Calculated properties

Calculations on interstitial Cl at the type-A NiSi2(111)/Si(111) interface (incorporated dose: 1.95x10^14 at/cm2) with r2SCAN (remark: another sort of site lies lower; an idealized interface; this method failed its lab check) yield an E(interstitial in Si interior) − E(main interface site) of 0.51 eV, an energy of an interstitial at the interface relative to the main interface site of 0.00 eV, an energy of the Si-site substitutional defect in the first atomic layer on the NiSi2 side, relative to the primary interface site of -0.81 eV, an E_rel of an interstitial in the NiSi2 interior vs. the main interface site of 3.22 eV and a ΔE (substituting for Si in bulk NiSi2, relative to the main interface site) of 0.95 eV.